{"compound": "Nb6AlSi2C3", "space_group": "Cmcm", "method": "vdW-DF-C09", "remark": "doubtful: it includes the strain energy of another functional's geometry", "formation energy from the elements [eV per atom]": -0.62}
{"compound": "MoPd4", "space_group": "R-3m", "method": "HSE06", "remark": "doubtful: it includes the strain energy of another functional's geometry", "formation energy from the elements [eV per atom]": -0.05}
{"compound": "Zr4N", "space_group": "Cmce", "method": "HSE06", "remark": "doubtful: it includes the strain energy of another functional's geometry", "formation energy from the elements [eV per atom]": -0.83}
{"compound": "RuNbO4", "space_group": "P-42_1m", "method": "SCAN+rVV10", "remark": "doubtful: it includes the strain energy of another functional's geometry", "formation energy from the elements [eV per atom]": -2.23}